Simulation summary

BEEF-vdW run on NaGaAs (space group C2/m) (remark: doubtful: the pseudopotential, basis or grid may have caused an error) finished: softest optical mode frequency at q = 0 (negative if unstable) = 62.61 cm⁻¹